Computed values

near-interfacial V_O defect with one H atom added, a-HfO₂ on a-In₂O₃ (depth in a-HfO₂ = 0.0 Å, relative to interface 1) was studied in r²SCAN (remark: one site in one model; one charge is only metastable; the passivant doesn't stay bonded at the defect; the defect moves or rebonds away from this site; its depth differs with its charge; the same calculation in HSE06 missed its lab check), where its (+3/+1) charge transition level above the VBM of amorphous In₂O₃ equals 2.31 eV.